First-principles data

We ran rev-vdW-DF2 on a single MoS2 sheet placed on a single polar sheet of CuInP2S6 (2×2 top layer, 1×1 polar bottom layer strained to fit, its intrinsic dipole pointing to MoS2 above its Cu side) (remark: not checked against measurements) and found that its valence band discontinuity (Ev of MoS2 minus Ev of the polar layer) is 0.063 eV, its E_VBM(MoS2) − E_vac(below the polar layer) is -6.528 eV, its conduction band offset of MoS2 relative to the polar layer is 0.449 eV and its conduction-band minimum (CBM) energy of MoS2, with the vacuum level below the polar layer set to zero is -4.770 eV.